cubic perovskite NbSrO3 / r²SCAN / Fermi velocity (RMS average) 7.00 10⁵ m/s
LaN2 in C2/c / r²SCAN / net spin moment 0.0 μB per atom
Ba3K3AsP2 in Imm2 / r2SCAN, of the electrons alone, at long wavelengths / birefringence δ 0.000 / optical index n 2.344
CsKP3 in Fmmm / r²SCAN / atomic volume 33 Å³ per atom